layer of Mo adatoms on the Si-terminated (110) surface of Mo₅Si₃, 1.01 nm² surface supercell
functional: rev-vdW-DF2
remark: lies above a mixture of thinner and denser layers in rev-vdW-DF2
work function at a coverage of 4.0 per nm²: 4.20 eV
q_Bader per adsorbate (average, 4.0 nm⁻²): 0.10 e
work function at a coverage of 6.0 per nm²: 4.42 eV
q_Bader per adsorbate (average, 6.0 nm⁻²): 0.07 e
work function at a coverage of 8.0 per nm²: 4.06 eV
q_Bader per adsorbate (average, 8.0 nm⁻²): 0.07 e

rhombohedral ZnInGaO₄ (No. 160), Zn-site Ti, ordered cell, q = +2, no phonon-electron scattering, n_def = 1e20 cm⁻³, isotropic average
functional: PBEsol (partly with r2SCAN force constants) + T-matrix and Boltzmann transport
remark: the same calculation in r2SCAN missed its lab check on dopants that give free carriers; the defect's scattering is probably a little low; the real, disordered material conducts heat much less well; probably a little high, from the phonon mesh
suppression of the phonon thermal conductivity at room temperature: 13 %
increase in thermal resistivity at room temperature: 6.3 m K/kW

Si(100)-(2×1):H with one H per dimer atom, reaction Si-H* + Ru(PhEt)(Et-chd) → Si-Ru(PhEt)(Et-chd·H)* (Ru(PhEt)(Et-chd) = (1-ethyl-1,4-cyclohexadiene)(ethylbenzene)ruthenium), 1.18 nm² surface unit cell
functional: optB88-vdW//r2SCAN+rVV10
remark: r2SCAN+rVV10 missed its lab check on barriers; a lower path may exist; crowded by its periodic images
surface reaction barrier starting from the adsorbed state: 1.34 eV
transition-state energy relative to the separated reactants: 0.48 eV

CaMgSi₂O₆ glass, reaction Mg-O + H2O → Mg-OH + H-O of one molecule with one Mg-O bond, at one 2.01 Å bond picked as typical, with the attacked Mg bonded to 6 O, and the leaving O to 1 Si, 2 Mg and 1 Ca at angles of 100°, 110° and 126° to the bond, in the product
functional: r2SCAN+rVV10
remark: a learned potential made the glass; other bonds change too; the attacked bond doesn't fully break
Bader charge on Mg at the site of attack: 1.67 e
Bader charge on the leaving O atom: -1.53 e
AIM charge on the oxygen atom from the reactant molecule: -1.40 e
Bader charge q(H) of the transferred atom: 0.64 e

aqueous oxidation of the Si-Ge bond of SiH-Ge at a corner of a ten-atom cage cut from silicon and capped with H, as on a (111) face, with Si elsewhere (a cluster model of SiGe) by H2O2, 3 additional explicit water molecules, 1 M etchant, stepwise oxidation
functional: LC-ωPBE-D3(BJ)/SMD//B3LYP-D4
remark: this method missed its lab check; the change with temperature is unreliable; ωB97M-V's barriers for Ge and SiGe are far above those from measured etch rates
log10(k_Eyring/s⁻¹) per bond at 80 °C with 1 mol/L etchant: -13.2

single-atom P adsorbate on the mixed Al+Ir termination of IrAl(110)
functional: rev-vdW-DF2
remark: this method missed its lab check
energy of formation from PH₃(g) and H₂(g): -1.35 eV

Σ5 (210)[001] symmetric tilt grain boundary in rock-salt TaC
functional: PBEsol with spin–orbit coupling + Landauer transport
remark: the same calculation in r2SCAN missed its lab check on pure metals' clean boundaries
RA product: 2.29 fΩ m²
average reflection probability R: 70.4 %
Landauer conductance per unit area: 0.3072 ×10¹⁵ S/m²

amorphous oxide with a metal composition of In:Ga:Zn = 2:2:1, Ga atom (bonded to 4 O; 3.28 Å from the defect) at interstitial H (charge -1; as H on metal; nearest metals Ga at 1.8 Å, Zn at 1.9 Å, In at 2.0 Å, Ga at 3.3 Å and Zn at 3.7 Å)
functional: r²SCAN
remark: such values missed their lab check; a learned potential made the glass; usually not the lowest form at this charge
C_Q (e²qQ/h) of ⁷¹Ga: -11.5 MHz
electric-field-gradient (EFG) asymmetry η: 0.44

HfO2 (Pca21), interstitial N
functional: r2SCAN with HSE06 band edges
remark: a lower state may be missing
ZPL position for electron capture by a center of charge 0: 3.43 eV
relaxation energy for electron capture in charge state 0: 1.31 eV
emission FWHM at room temperature for electron capture in charge state 0: 0.79 eV

gaseous HfF4(NHMe2), name: (dimethylamine)tetrafluorohafnium
functional: B2GP-PLYP-D3(BJ)//ωB97X-D3(BJ)
remark: not checked against measurements; the ion is at best metastable; a dipole-bound anion wouldn't show in this basis
electron affinity E(optimized neutral) − E(optimized anion): -0.33 eV

clean Ru(0001) surface, C6H6 adsorbed, 1.01 nm² surface unit cell
functional: r2SCAN+rVV10
energy change on adsorption of the intact molecule (negative if bound): -2.77 eV

crystalline InP (F-43m) containing 6.25 Sn_In impurities per hundred In sites (1.2×10²¹ cm⁻³), without spin-orbit coupling, r2SCAN+rVV10 cell size and shape kept as before doping, periodically spaced neutral dopants
functional: HSE06 on r2SCAN geometries
remark: not checked against measurements
dopant scattering strength for electrons 0.81 eV from the band edge at scattering vector 1.07 Å⁻¹, as rms matrix element times cell volume: 100 eV Å³

NH* → H* + N* on NH-precovered Ir(111) (5.8 NH/nm²), 1.03 nm² surface supercell
functional: harmonic transition-state theory on RPBE//rev-vdW-DF2
remark: the layer rearranges into a higher form than its reference, and a lower one may exist
log10 k_f(200 °C) in s⁻¹: 4.3
log10 k_f(300 °C) in s⁻¹: 5.9
log10 k_f(400 °C) in s⁻¹: 7.0
base-10 logarithm of the per-site reverse rate constant in s⁻¹ at 300 °C and unit coverages: 4.9

the gas-phase dissociation InMe(NH3) → InMe + NH3
functional: ωB97M-V//ωB97X-D3(BJ)
remark: not checked against measurements
bond dissociation energy (BDE) at 0 K: 0.32 eV

a-Ta₂O₅ (4.7 OH/nm²), reaction O-H* + MoO2Cl2 → O-MoO2Cl* + HCl at a full inhibitor layer of (dimethylamino)trimethylsilane (bound by SiMe3(NMe2) + H* → SiC3H9* + C2H7N; 3.9 per nm²), less one molecule per cell,, 1.27 nm² supercell, gas pressure 10 Pa
functional: transition-state theory on optB88-vdW//r2SCAN+rVV10
remark: not checked against measurements; one patch of a glass that a learned potential made; the slab has a lower form; with estimated vibrations
log10 of the net turnover frequency in s⁻¹ at 250 °C, neglecting competing reactions: -0.6
log10 of the net turnover frequency in s⁻¹ at 400 °C, neglecting competing reactions: -0.5
log10 of the net turnover frequency in s⁻¹ at 550 °C, neglecting competing reactions: -0.5

SiO₂/4H-SiC (polar faces), C atom (bonded to 1 H at 1.09 Å and 3 Si at 1.86 Å; 0.8 Å into the 4H-SiC from the interface at the C face (000-1) of 4H-SiC) in a stack
functional: r2SCAN ΔSCF on HSE06 geometries
remark: atoms' shifts narrowly missed their lab check; one small model of the interface
core-level shift (CLS) of C 1s from its mean binding energy at interior sites of the 4H-SiC: 0.21 eV

amorphous oxide of In and Zn in the atomic ratio 5:1, O atom (bonded to 2 In and 2 Zn at 1.94 to 2.19 Å), defect-free, melt-quenched sample 1
functional: r²SCAN
remark: such values missed their lab check; a learned potential made the glass
NQCC C_Q for ¹⁷O: -1.50 MHz
electric-field-gradient (EFG) asymmetry η: 0.79

halite-type GaN with erbium replacing 33.3% of the host cations, cell and ions relaxed to zero stress, single Ga₃₂Er₁₆N₄₈ SQS cell
functional: GGA-PBEsol
remark: not checked against measurements
a-axis lattice constant: 4.517 Å

adsorbed SiCl₂ on Si-terminated NbSi₂(101̄2)
functional: RPBE//rev-vdW-DF2
remark: the same calculation in rev-vdW-DF2 missed its lab check on binding energies
harmonic free energy of adsorption at 10 Pa and 200 °C: -0.14 eV
harmonic free energy of adsorption at 10 Pa and 300 °C: 0.11 eV
harmonic free energy of adsorption at 10 Pa and 400 °C: 0.36 eV

amorphous oxide of In and Zn in the atomic ratio 1:3, Zn atom (bonded to 4 O and 1 H; to 4 O without the defect; 1.72 Å from the defect) at interstitial H (charge -1; as H on metal; nearest metals Zn at 1.7 Å, Zn at 1.7 Å, In at 2.6 Å, Zn at 2.8 Å and Zn at 3.0 Å)
functional: HSE06 on r2SCAN geometries
remark: such values missed their lab check; a learned potential made the glass; usually not the lowest form at this charge; includes a lasting rearrangement of the glass
⁶⁷Zn quadrupole coupling constant (C_Q): -10.3 MHz

an extra Al atom in amorphous AlN, mean over cells' lowest sites
functional: HSE06 on r2SCAN geometries
remark: not checked against measurements; a learned potential made the glass; charge or spin leaves the guest in some cells; an electronic state is unsure
(+1/0) charge transition level above the VBM: 2.91 eV

O vacancy near the interface of HfO₂ on SiO₂ on Si(001), 2.2 Å inside the a-SiO₂ layer, measured from interface 4 at the lower Si (001) face, site with 2 Si neighbours
functional: HISS
remark: one site in one model; shallow levels aren't counted
charge state stable for all Fermi levels in the Si band gap: 0.00 e

the reaction RhCl2* → RhCl* + Cl* on Rh(111)
functional: optB88-vdW//rev-vdW-DF2
remark: this method puts whole depositions too far uphill
reaction energy relative to isolated adsorbed species, without coadsorbate interactions: 0.18 eV

amorphous Si3N4 with 4.3 NH2 and 4.3 NH per nm², reaction N-H* + MoF6 → N-MoF5* + HF at a full inhibitor layer of acetic acid (bound by AcOH + NH2* → C2H3O2* + NH3; 4.3 per nm²), 1.16 nm² cell, gas at 10 Pa
functional: transition-state theory on r2SCAN+rVV10
remark: not checked against measurements; its edge-sharing tetrahedra may be unusually reactive; one patch of a glass that a learned potential made; the slab has a lower form; with estimated vibrations
Arrhenius E_a of the reaction from the adsorbed state at 400 °C: 0.91 eV
log10 A (s⁻¹), reaction from the adsorbed state, 400 °C: 11.2
log k (base 10, k in s⁻¹) for the surface reaction from the adsorbed state at 400 °C: 4.4
log10(k_rev/s⁻¹) at 400 °C: 3.1
Arrhenius activation energy for product desorption into the gas phase at 400 °C: 0.47 eV
log10 of the pre-exponential factor for product desorption in s⁻¹ at 400 °C: 15.5